Computed values

formula  symmetry  method  rms displacement along one axis at 298 K (Mg) [Å]  rms displacement along one axis at 298 K (Co) [Å]  rms displacement along one axis at 298 K (O) [Å]
Mg2Co3O8  P63mc  r2SCAN+U  0.071  0.056  0.070